compound & space group & system & measured & method & remark & surface energy γ [J/m2] \\
\hline
TiO$_2$ (titanium dioxide) & Pnma & (010) face, t$_{film}$ = 7.5 Å & TiO2 (rutile, P42/mnm): mean surface energy = 2.2 J/m² (anhydrous surface) & LDA & doubtful: it includes the strain energy of another functional's geometry & 0.57 \\